Computed values

Mo$_{4}$SeTe$_{7}$ (No. 156) / rev-vdW-DF2 (remark: doubtful: two programs disagree under rev-vdW-DF2) / hole mass (harmonic mean over directions): 1.470 m_e
RbHg2ScTe4 (I222), +2.25% shear strain between [010] and [100] / PBEsol / hole mass (harmonic mean over directions): 1.135 m_e / energy relative to the unstrained cell: 0.720 meV/atom / shear stress: 0.278 GPa
Zn3PbHg2S6 (P1) / PBEsol (remark: doubtful) / hole mass (harmonic mean over directions): 1.212 m_e
C$_{16}$H$_{8}$Br$_{2}$N$_{2}$O$_{2}$ (No. 14) / r2SCAN+D3(BJ) / hole mass (harmonic mean over directions): 4.409 m_e
Zn3Hg5S8 (Pm), on the lattice of Zn3Cd5S8 / r2SCAN / hole mass (harmonic mean over directions): 0.240 m_e
N (P63/mmc) / r2SCAN+D3(BJ) (remark: doubtful) / hole mass (harmonic mean over directions): 3.120 m_e
SO$_{2}$ (No. 41) / r2SCAN / hole mass (harmonic mean over directions): 2.145 m_e
MgScAlHfO$_{6}$ (No. 146) / EV93 / hole mass (harmonic mean over directions): 1.612 m_e
Ga$_{4}$Al$_{3}$SbAs$_{6}$ (No. 160) / r2SCAN (remark: doubtful: the gap is so narrow that the bands may be inverted) / hole mass (harmonic mean over directions): 0.230 m_e
MnGeF6 (P-1) / PBEsol+U (remark: doubtful) / hole mass (harmonic mean over directions): 3.123 m_e
MgGeO$_{3}$ ilmenite, [0001] axis strained uniaxially by -1% / r2SCAN / hole mass (harmonic mean over directions): 2.110 m_e / energy relative to the unstrained cell: 1.006 meV/atom / uniaxial stress, positive in tension: -2.947 GPa
MgCdHg$_{2}$Se$_{4}$ (No. 160) / mBJ / hole mass (harmonic mean over directions): 0.270 m_e
C$_{4}$H$_{10}$Cl$_{2}$N$_{10}$Zn (No. 15), at p = 8 GPa / HSE06 (remark: doubtful) / hole mass (harmonic mean over directions): 3.599 m_e
LaCuOS (No. 129) / PBEsol+U / hole mass (harmonic mean over directions): 0.670 m_e
BaAgPO4 (P-42c) / vdW-DF-C09 / hole mass (harmonic mean over directions): 1.918 m_e / energy relative to the I-4 order: 71.45 meV/atom
FrRbMnF$_{5}$ (No. 47) / r2SCAN+rVV10 (remark: doubtful) / hole mass (harmonic mean over directions): 2.625 m_e
CdI2-type SiS$_{2}$, +4.5% shear deformation between [0001] and [11$\bar{2}$0] / rMS-RPBEl (remark: doubtful) / hole mass (harmonic mean over directions): 0.539 m_e
NpI$_{3}$ (No. 176) / r2SCAN (remark: doubtful) / hole mass (harmonic mean over directions): 4.363 m_e
RuAu2O2F4 (C2/m) / r2SCAN (remark: doubtful: it relaxed to a cell whose proportions differ from the given one's by over 8%) / hole mass (harmonic mean over directions): 1.673 m_e / median energy of the optical transitions: 1.629 eV
2H-ScCuO$_{2}$ (No. 194) / r2SCAN (remark: doubtful) / hole mass (harmonic mean over directions): 1.916 m_e
C$_{2}$H$_{6}$Cl$_{5}$TaTe (No. 36), at p = 3 GPa / r2SCAN+D3(BJ) / hole mass (harmonic mean over directions): 1.328 m_e
MgPbP2 (I-42d) / PBEsol / hole mass (harmonic mean over directions): 0.157 m_e / median energy of the optical transitions: 2.623 eV
LiLa$_{2}$O$_{3}$H (No. 71) / r2SCAN / hole mass (harmonic mean over directions): 0.973 m_e
BaSr2MgP2O (I4mm) / TASK / hole mass (harmonic mean over directions): 0.609 m_e